harmonic transition-state theory on rev-vdW-DF2 gives Co(PF3)3* → Co(PF3)2* + PF3* on Co/Si-terminated CoSi(100) (remark: this method missed its lab check on barriers; a bond is so stretched that an adsorbate may be little more than its pieces; no saddle, as the path falls straight to the products) a log10 of the reverse rate constant in s⁻¹ at 300 °C, per site at unit coverages of 0.7.
harmonic transition-state theory on optB88-vdW//rev-vdW-DF2 gives ring opening of adsorbed cyclo[CCCH2CHCCCH2CH] to CCH2CHCCCH2CHC* on Ir(111) (remark: the same calculation in rev-vdW-DF2 missed its lab check on barriers) a log₁₀ of the forward rate constant k_f (s⁻¹) at 200 °C of 0.0, a log₁₀ of the forward rate constant k_f (s⁻¹) at 300 °C of 2.4, a log₁₀ of the forward rate constant k_f (s⁻¹) at 400 °C of 4.0 and a log10 k_r (s⁻¹) for the reverse reaction at 300 °C of -3.2.
ωB97M-V//ωB97X-D3(BJ) predicts that the CO⁺ + MoBr(CO)3 + 2e⁻ fragmentation channel of gas-phase MoBr(CO)4 under electron impact (remark: not checked against measurements) has a 0 K thermochemical limit for the reaction of 15.20 eV.
r2SCAN+rVV10 predicts that NH2 adsorbed on Ru(0001), with a full layer of H in fcc hollows (coverage 0.99 per nm², intact) (remark: at best metastable, as a reacted form is lower in r2SCAN+rVV10; a bond of the surface opens) has an E_def,surf of 1.04 eV, a molecular deformation energy on adsorption of 0.03 eV, a ΔE_int of the deformed adsorbate and slab of -3.14 eV, an E_ads,nl (nonlocal dispersion part of the adsorption energy) of -0.18 eV, a change in zero-point energy upon adsorption of 0.21 eV and a highest normal-mode wavenumber of the adsorbate in the harmonic approximation of 3517 cm⁻¹.
harmonic transition-state theory on r2SCAN+rVV10//rev-vdW-DF2 gives HBr* → Br* + H* on Br-precovered Mo(110) (6.2 Br atoms/nm²) (supercell area of 1.12 nm²) (remark: the same calculation in rev-vdW-DF2 missed its lab check on clean surfaces' barriers; any barrier to entering the layer is left out; the saddle is mainly another motion than the bond's breaking) a log10 of the reactive sticking probability at 300 °C, assuming no blocking by the layer of 0.0.
r2SCAN gives a Ga atom (neighbours O at 1.85, 1.90, 1.94, 1.97 and 2.08 Å; nearest metal Ga at 2.91 Å; 5.39 Å from the defect) at an O vacancy (charge +1; the missing O was bonded to 2 Ga and 2 Zn; nearest metals Ga at 2.2 Å, Ga at 2.3 Å, Zn at 2.4 Å, Zn at 2.6 Å and Ga at 3.5 Å) in Ga-Zn-O in the amorphous phase (Ga:Zn at. ratio 2:1) (remark: not checked against measurements; a learned potential made the glass; this method's Ga and In couplings were 30 to 70% too small in two measured radicals; the isotropic part lacks core polarization; this form is never the stable one in HSE06) an isotropic average Tr(A)/3 of the ⁶⁹Ga hyperfine tensor of 46.0 MHz, a ⁶⁹Ga hyperfine tensor eigenvalue closest to zero of 44.5 MHz, a principal ⁶⁹Ga hyperfine coupling constant of intermediate magnitude of 44.8 MHz and a gallium-69 principal hyperfine parameter A of largest magnitude of 48.6 MHz.
rev-vdW-DF2 gives SiH4 adsorbed on the (111) face of rhodium with an existing adlayer of 1.9 acac/nm² (1.57 nm² cell, acac: acetylacetonate) (remark: an adsorbed state may be short-lived; it may split as it lands) a net atoms-in-molecules (AIM) charge of the adsorbate of 0.09 e, a work function change upon adsorption, ΔΦ of -0.05 eV and an upper end of the adsorbate's harmonic vibrational spectrum of 2224 cm⁻¹.
ωB97M-V//ωB97X-D3(BJ) gives the gas-phase dissociation GeMe3(tBu) → GeMe2(tBu) + CH3 (remark: not checked against measurements) a BDE at 0 K of 3.44 eV.
rev-vdW-DF2//r2SCAN+rVV10 gives SiMe3(OMe) adsorbed on amorphous SiO2 with 4.1 F per nm² (intact molecule, surface coverage 0.69 nm^-2) (remark: not checked against measurements; one small patch, and a learned potential made the glass; the surface is metastable, as it has a lower form) an adsorption energy, defined as E(adsorbate/surface) − E(surface) − E(free adsorbate) of -0.58 eV.
B2GP-PLYP-D3(BJ)//ωB97X-D3(BJ) predicts that gaseous Si(SiH3)F2 (name: difluoro(silyl)silicon) (remark: not checked against measurements) has a vertical ionization energy of 8.52 eV, a vertical EA of 1.19 eV, an EA_ad of 1.84 eV and an anion vertical detachment energy of 2.38 eV.
r2SCAN with semicore states gives an O atom (bonded to 1 In, 2 Ga and 1 Zn at 1.92 to 2.25 Å) in a-InGaZnO4 cooled at a rate of 3 × 10¹² K/s (quenched sample no. 8, free of defects) (remark: such values missed their lab check; a learned potential made the glass) a ¹⁷O quadrupolar coupling constant C_Q of -1.74 MHz.
r2SCAN+rVV10 predicts that a pseudomorphic Ag bilayer on the W(110) surface (remark: the added element's arrangement is assumed) has a first moment of the d-projected DOS of top-layer Ag, relative to the Fermi level of -4.45 eV.
transition-state theory on HSE06-D3(BJ)//r2SCAN+rVV10 gives the etch step (*Si)SiF3 + *Ge-F → *Si + *Ge + SiF4(g) (SiF4 leaving, with a neighbour's F; once the site has reacted with 2 F2) on Si0.5Ge0.5(100)-(2×1), with one F on each dimer atom (starting site geometry: one Si bound to F (1.56 Å), F (1.59 Å), F (1.60 Å) and Si (2.34 Å), cell area: 1.22 nm²) (remark: r2SCAN+rVV10 missed its lab check on barriers; one random arrangement of the alloy) a log10 of the rate constant of the barrier-crossing step at 25 °C, with k in s⁻¹ of 0.2, a log10 of the rate constant of the barrier-crossing step at 250 °C, with k in s⁻¹ of 5.7 and a log10 of the rate constant of the barrier-crossing step at 600 °C, with k in s⁻¹ of 8.7.
HSE06 on r2SCAN geometries predicts that an O atom (bonded to 2 In and 1 Ga; 2.86 Å from the defect) at interstitial H (charge -1; as H on metal; nearest metals Ga at 1.8 Å, In at 1.8 Å, In at 2.9 Å, Ga at 3.0 Å and Ga at 3.3 Å) in amorphous In-Ga oxide (In:Ga = 2:1) (remark: such values missed their lab check; a learned potential made the glass; usually not the lowest form at this charge) has a ¹⁷O quadrupolar coupling constant C_Q of 4.92 MHz.
r2SCAN gives La-substituted polar orthorhombic Hf0.5Zr0.5O2 with La on 6.25% of cation sites and 1.56% of the O sites vacant to compensate it (coherently strained (111) film, +2% biaxial, disorder represented by one Hf15Zr15La2O63 quasirandom cell, single ferroelectric domain, 1-axis long, 3-axis parallel to the fluorite-referenced polarization) (remark: not checked against measurements) a clamped-film piezoelectric coefficient d33,f along the film normal of -1.98 pm/V.
rev-vdW-DF2//r2SCAN+rVV10 predicts that the reaction Sn* + 4 F* + HCl(g) → Sn vacancy + SnF3Cl(g) + HF(g) at a top Sn atom (originally bonded to 5 O and 1 F) on fluorinated rutile SnO2(110) surface with F coverage of 9.3 nm⁻² (1.29 nm² supercell) (remark: r2SCAN+rVV10 missed its lab check on which materials etch; sensitive to the slab's thickness) has an overall ΔE per removed atom of 4.28 eV.
r2SCAN+rVV10 gives the reaction [C2H3O2]* + HfI4 → I* + [C2H3O2]HfI3 at a full inhibitor layer of acetic acid (bound by AcOH + NH2* → C2H3O2* + NH3; 4.3 per nm²), less one molecule per cell, on amorphous Si3N4 with 4.3 NH2 and 4.3 NH per 100 Å² of surface (surface cell area 1.16 nm²) (remark: not checked against measurements; its edge-sharing tetrahedra may be unusually reactive; one patch of a glass that a learned potential made; the slab has a lower form) an E_TS − E(separated reactants) of 0.74 eV, a reaction barrier from the adsorbed state of 2.58 eV, a ΔE_rxn (separated reactants → adsorbed products) of -0.79 eV and a ΔE, separated reactants → separated products of 0.12 eV.
r2SCAN predicts that Ca/O co-substituted wurtzite Al0.67Sc0.33N (4.17% of cation sites Ca, 4.17% of anion sites O) (zero stress, one Al30Sc16Ca2N46O2 special quasirandom structure (SQS)) (remark: the same calculation in r2SCAN+rVV10 missed its lab check) has an ε_xx^∞ (x ⊥ c) of 4.95 and an ε_∞,∥ of 5.17.
B2GP-PLYP-D3(BJ)//ωB97X-D3(BJ) predicts that gaseous CoCp(CO)(N2) (name: carbonyl(cyclopentadienyl)(dinitrogen)cobalt) (remark: the double hybrid and the other functionals disagree; a ground state's spin is unsure; an electronic state is unsure) has a vertical ionization energy of 7.89 eV.
r2SCAN+rVV10 predicts that HCl-treated amorphous HfO2 with 6.7 HCl/nm² adsorbed on a surface that started with 6.7 OH/nm² (1.20 nm² supercell) (remark: a rebuilt layer, which a real surface needn't reach; one patch of a glass that a learned potential made) has a highest occupied energy level in the top half of the slab with respect to vacuum of -7.43 eV and a local LUMO energy in the slab's upper half (vacuum level as zero) of -3.14 eV.
LAK on r2SCAN geometries predicts that a Ga atom (bonded to 6 O at 1.93 to 2.22 Å) in amorphous Ga2O3 (defect-free, quenched sample 3) (remark: such values missed their lab check; a learned potential made the glass) has a ⁷¹Ga QCC (C_Q) of -16.3 MHz.
PBEsol predicts that perovskite SrTiO3 with 1 Na for Sr and 1 F for O in 4 formula units (lowest arrangement found, stress-free, space group Cm, pseudocubic axes a ≤ b ≤ c, single domain at 0 K and fixed strain) (remark: the same calculation in r2SCAN+rVV10 missed its lab check; a very soft mode makes the permittivity uncertain along one axis; functionals disagree over twofold along one direction; the cell is polar, so this may be a frozen ferroelectric's response; its symmetry isn't settled; omits the quantum motion that keeps real SrTiO3 non-polar) has a mean zero-frequency dielectric permittivity ε(0) of 194, a zero-frequency relative permittivity along a of 106, an ε_b(0) of 423 and a c-axis static κ of 53.3.
RPBE on rev-vdW-DF2 geometries predicts that one Cu atom on free-standing monolayer 1H-TaS2 with one S vacancy in the upper face (remark: the same calculation in r2SCAN+rVV10 missed its lab check) has a −ΔE_ads at the most stable site, relative to the free atom of 2.50 eV, a transition-state energy for penetration relative to the free atom of 0.28 eV, an energy at the most stable site relative to an adatom on the pristine sheet of -0.04 eV and an energy at the top of the pass-through path measured from the adatom state on the pristine monolayer of 2.73 eV.
RPBE + harmonic transition-state theory on rescaled rev-vdW-DF2 geometries and vibrations gives outward diffusion of C at the Al/Ni-terminated NiAl(110) surface (1.4 C atoms/nm², from its most stable site up to 2.15 Å deep to that on the surface) (remark: not checked against measurements) a log10 k (k in s⁻¹) at 200 °C of 12.8, a log10 k (k in s⁻¹) at 300 °C of 12.9 and a log10 k (k in s⁻¹) at 400 °C of 12.9.
HISS gives a Si dangling bond (backed by three N) with added S near the interface of SiO2 on Si3N4 (at a depth of 2.0 Å in amorphous Si3N4 from interface 1) (remark: one site in one model; a lower structure may be missing; the passivant also bonds to other atoms; the same calculation in HSE06 missed its lab check) a (+1/0) charge transition level above the a-Si3N4 VBM of 1.32 eV.
PBEsol + Boltzmann transport with a constant relaxation time predicts that LuHCl [R-3m, No. 166] (r²SCAN geometry) (remark: the same calculation in r2SCAN missed its lab check on Hall coefficients for a constant mean free path; without dispersion, so weakly bound layers or chains may lie too far apart; a component's sign depends on the scattering that is assumed; so anisotropic that a polycrystal's value can lie far from the mean; numerically unsure, as it hardly conducts in one direction) has a weak-field ordinary Hall coefficient at 295 K with the magnetic field along the a axis of -33.9 ×10⁻¹⁰ m³/C, a R_H (ordinary, B → 0, B ∥ c, T = 295 K, negative if electron-like) of 30.8 ×10⁻¹⁰ m³/C and a directionally averaged low-field Hall coefficient R_0 at T = 295 K of -12.3 ×10⁻¹⁰ m³/C.
rev-vdW-DF2 predicts that Y on S's site in free-standing monolayer 2H-WS2 (remark: such values missed their lab check) has a transition level ε(+/0) measured from the VBM of 0.31 eV, a transition level ε(+/0) measured down from the CBM of 1.55 eV, a (+1/0) charge transition level relative to the vacuum level of -5.62 eV, a transition level ε(0/-) measured from the VBM of 1.46 eV, a transition level ε(0/-) measured down from the CBM of 0.40 eV and a (0/-1) charge transition level relative to the vacuum level of -4.47 eV.
PBEsol ΔSCF on r2SCAN+rVV10 geometries predicts that a C atom (bonded to 2 C and O, and to Ti of the surface) of intact adsorbed acetylacetone (enol) on bare TiN(100) (coverage 0.86 per nm²) (remark: its lab check passed, but had no case like this) has a C 1s BE (vs. E_F, one-point calibration to experiment) of 285.37 eV.
HSE06 on r2SCAN geometries predicts that an O atom (bonded to 1 In and 3 Zn; 2.53 Å from the defect) at interstitial H (charge -1; as H on metal; nearest metals Zn at 1.6 Å, In at 1.9 Å, Zn at 2.4 Å, Zn at 2.7 Å and In at 2.8 Å) in In-Zn-O in the amorphous phase (In:Zn at. ratio 1:1) (remark: such values missed their lab check; a learned potential made the glass; usually not the lowest form at this charge) has a ¹⁷O quadrupolar coupling constant C_Q of -1.97 MHz.
r2SCAN gives an O atom (bonded to 3 Ga; 2.85 Å from the defect) at an O vacancy (charge +2; the missing O was bonded to 3 Ga; nearest metals Ga at 2.0 Å, Ga at 2.1 Å, Ga at 2.5 Å, In at 3.0 Å and Ga at 3.3 Å) in In-Ga-O in the amorphous phase (In:Ga at. ratio 1:5) (remark: such values missed their lab check; a learned potential made the glass) a ¹⁷O quadrupolar coupling constant C_Q of 5.71 MHz and an asymmetry parameter η of the electric field gradient tensor of 0.18.
HSE06 predicts that a vacancy of Si next to interstitial F in diamond cubic Si [Fd-3m] (net spin 1 μB at charge 0 and 2 μB at charge -1) (remark: the spin is unsure) has a transition level ε(0/-) measured from the VBM of 0.94 eV and a transition level ε(0/-) measured down from the CBM of 0.20 eV.
r2SCAN+rVV10//rev-vdW-DF2 gives CH3CH2CH2* → CH3CH2CH* + H* on Ru/Si-terminated RuSi(110) with the CsCl structure (remark: the same calculation in rev-vdW-DF2 missed its lab check) an energy barrier for the surface reaction from the adsorbed initial state of 0.66 eV.